First-principles data

| Crystal | Symmetry | Case | Functional | Approximate percentage of the projected density of states at E_F on Al atoms [%] | Approximate percentage of the projected density of states at E_F on Ni atoms [%] |
|---|---|---|---|---|---|
| Ni2Al3 | P-3m1 | randomly placed Ni vacancies, 3.0 per 100 lattice sites, or 8% of the Ni sites | r²SCAN on PBEsol geometries | 17 | 83 |